Calculated properties

formula & symmetry & case & functional & remark & WF [eV] \\
\hline
HfTe$_5$ & Cmcm & sheet, 1 monolayer & PBE+D3(BJ) & - & 4.34 \\
ordered PtGe$_{0.5}$Si$_{0.5}$ (100) & Pmn2$_1$ & 9.1-Å-thick slab & PBE & - & 4.81 \\
HfZrS2Te2 & - & sheet & r2SCAN & - & 5.06 \\
GeSSe & P3m1 & sheet, 2 monolayers & PBE+D3(BJ) & doubtful & 5.48 \\